Calculated properties

Formula, Space group, Method, Atomic volume [Å³ per atom]
Mo3Rh, "Pm-3n, no. 223", LDA, 14.7